DFT results

[revPBE] orthopyroxene-type manganese metagermanate (remark: in its own antiferromagnetic order): net spin moment = 0.00 Bohr magnetons per atom
[PBE0] B2 YAg: unit-cell edge length a = 3.644 Å; vs experiment: a = 3.62 Å (CsCl type, 298 K)
[optB86b-vdW] bismuth zinc oxyborate [Pba2, No. 32]: second-order elastic constant C33 = 172 GPa, second-order elastic constant C44 = 56.0 GPa, second-order elastic constant C66 = 45.0 GPa
[r2SCAN0] ytterbium orthophosphate [I4₁/amd, No. 141] (remark: in its own antiferromagnetic order): net spin moment = 0.00 Bohr magnetons per atom